{"formula": "P42/nmc tetragonal Hf0.5Zr0.5O2, Sr on 6.25% of cation sites, compensating O vacancies on 3.12% of O sites", "case": "in-plane cell vectors of the polar phase's (111) plane scaled by 0% biaxial strain, own orientation of lowest energy, one special quasi-random Hf15Zr15Sr2O62 cell", "xc": "r2SCAN+rVV10", "remark": "the tetragonal cell is distorted, and is tetragonal only on average", "mass density ρ [g cm⁻³]": 7.973, "effective polar-mode frequency [cm-1]": 243}
{"formula": "polar orthorhombic (Pca21) Hf0.5Zr0.5O2 with Al on 12.5% of the cation sites, Si on 6.25% of the cation sites and compensating vacancies on 3.12% of the O sites", "case": "stress-free, one quasi-random Hf13Zr13Al4Si2O62 cell", "xc": "r2SCAN+rVV10", "remark": "the polar phase is strongly distorted", "mass density ρ [g cm⁻³]": 7.415, "effective polar-mode frequency [cm-1]": 290}
{"formula": "monoclinic (P21/c) HfO2 with Si on 12.5% of the cation sites, with the dopants filling adjacent cation planes in turn, normal to the polar phase's b axis", "case": "stress-free, Hf28Si4O64 cell", "xc": "r2SCAN+rVV10", "remark": "the monoclinic phase is strongly distorted", "mass density ρ [g cm⁻³]": 9.531, "effective polar-mode frequency [cm-1]": 341}
{"formula": "Zn/O co-substituted wurtzite GaN (2.08% of cation sites Zn, 2.08% of anion sites O)", "case": "no applied stress, one SQS realization with cell contents Ga47ZnN47O", "xc": "r2SCAN+rVV10", "mass density ρ [g cm⁻³]": 6.138, "effective polar phonon frequency (⊥ c) [cm-1]": 551, "effective polar phonon frequency (∥ c) [cm-1]": 528}
{"formula": "solid Y(C2H12B2N)3(thf) (C2H12B2N has SMILES [BH3-][N+]([BH3-])(C)C)", "case": "molecular crystal, space group Pca21, 8 formula units per primitive cell", "xc": "rev-vdW-DF2", "ρ_calc [g cm⁻³]": 1.128, "length of the shortest crystallographic axis [Å]": 10.226, "length of the second-longest crystallographic axis [Å]": 20.276, "greatest of the three unit-cell edge lengths [Å]": 21.379}
{"formula": "HfO2:Y,Sc (P21/c monoclinic), Y on 3.12% and Sc on 3.12% of cation sites, compensating vacancies on 1.56% of O sites", "case": "no applied stress, one SQS realization with cell contents Hf30YScO63", "xc": "r2SCAN+rVV10", "mass density ρ [g cm⁻³]": 9.794, "effective polar-mode frequency [cm-1]": 345}
{"formula": "aluminium", "sg": "Fm-3m", "case": "randomly distributed Si_Al substitutional defects, 5.8 defects per 100 lattice sites", "xc": "PBEsol", "ρ_calc [g cm⁻³]": 2.80, "volume dilatation referred to a perfect lattice of as many sites (uncertain by no less than 0.5 percentage points) [%]": -1.0}
{"formula": "wurtzite AlN alloyed with Li and P at 4.17% and 4.17% of the cation sites, respectively", "case": "no applied stress, one SQS realization with cell contents Al44Li2P2N48", "xc": "r2SCAN+rVV10", "mass density ρ [g cm⁻³]": 3.244, "effective polar phonon frequency (⊥ c) [cm-1]": 660, "effective polar phonon frequency (∥ c) [cm-1]": 600}
{"formula": "Hf0.5Zr0.5O2:In,Ta (12.5 and 12.5 cat%, respectively) in the monoclinic P21/c phase", "case": "no applied stress, one SQS realization with cell contents Hf12Zr12In4Ta4O64", "xc": "r2SCAN+rVV10", "mass density ρ [g cm⁻³]": 8.203, "effective polar-mode frequency [cm-1]": 339}
{"formula": "solid Al(C10H18N3)H2 (C10H18N3 has SMILES CN(C)Cc1ccc(CN(C)C)[n-]1)", "case": "P21/c phase, molecular solid, 4 formula units in each primitive cell", "xc": "rev-vdW-DF2", "ρ_calc [g cm⁻³]": 1.140, "unit-cell length along the unique axis [Å]": 8.791}
{"formula": "ZrO2 (polar orthorhombic Pca2₁) doped with Ba on 3.12% of the cation sublattice and charge-balanced by vacancies on 1.56% of O sites", "case": "(001) film, in-plane biaxial strain -3%, a single quasi-random Zr31BaO63 configuration", "xc": "r2SCAN+rVV10", "mass density ρ [g cm⁻³]": 6.273, "effective polar-mode frequency [cm-1]": 323}
{"formula": "wurtzite GaN with Be on 8.33% of the cation sites and Sn on 8.33% of the cation sites", "case": "stress-free, one quasi-random Ga40Be4Sn4N48 cell", "xc": "r2SCAN+rVV10", "mass density ρ [g cm⁻³]": 6.084, "effective polar phonon frequency (⊥ c) [cm-1]": 542, "effective polar phonon frequency (∥ c) [cm-1]": 517}